Computed values

Crystal & Symmetry & Method & SrPb$_4$Se$_5$–SrPb$_4$S$_5$ mixing energy (Immm endmembers as reference) [meV per atom] \\
\hline
Pb$_4$S$_3$Se$_2$Sr & Immm, #71 & PBEsol & 15.72 \\